compound; space group; system; method; remark; result
(110)-oriented Ru2PtNiAl4 surface; No. 99; 6.4 Å thick film; DFT-HSE06; doubtful: it includes the strain energy of another functional's geometry; surface formation energy 2.0 J m⁻²
Ca3Pt4Ga4; No. 121; Al substitutional on Ga (Al_Ga), on 1 of 12 sublattice sites; r2SCAN+SOC; doubtful: it includes the strain energy of another functional's geometry; substitution energy E_sub -0.3 eV
Sc5BiTe4; No. 71; neutral Sc monovacancy (V_Sc) (site 3 of 3), supercell size: 30 atoms, reference: pure elements; PET-MAD-S 1.6 (machine-learned potential); -; formation enthalpy 0.1 eV
(001)-oriented TaRh2 surface; No. 63; 3.9 Å thick film; DFT-r2SCAN; -; WF 4.7 eV
lithium orthotantalate; No. 13; Mg substitutional on Li (Mg_Li) (site 3 of 3), on 1 of 12 sublattice sites; DFT (LDA); doubtful; "total spin moment ms of the cell 0.435 μ_B; largest on-site spin moment 0.083 μ_B"
HfZrTi2N4; No. 99; Pb substitutional on Ti (Pb_Ti) (site 2 of 2), on 1 of 8 sublattice sites; DFT-PBEsol; -; DOS within ~0.4 eV of EF 0.365 states/eV per atom
KCaClBr2; No. 63; -; SevenNet-0 (machine-learned potential); -; "isotropic shear modulus μ (Hill approximation) 8.84 GPa; Hill-averaged Young's modulus 22.67 GPa; Voigt-Reuss-Hill Poisson ratio ν_VRH 0.282; polycrystalline longitudinal sound velocity 3.197 km s⁻¹; isotropic aggregate VS 1.760 km s⁻¹; θD from the mean sound velocity 184.1 K"
Ag2ZnGeTe4; No. 82; Si substitutional on Ge (Si_Ge), on 1 of 4 sublattice sites; BEEF-vdW; doubtful: it includes the strain energy of another functional's geometry; substitution energy E_sub 0.0 eV